First-principles data

Formula, Symmetry, Method, Phonon-limited electron mean free path at room temperature [nm], Phonon-limited electrical resistivity at room temperature [μΩ-cm]
YMn4Ga4Al4, #139, "phonons alone in PBEsol, with the spins held in order, at 300 K", 4.6, 42.84
Sc2Fe3Al, #194, "phonons alone in PBEsol, with the spins held in order, at 300 K", 2.8, 118.49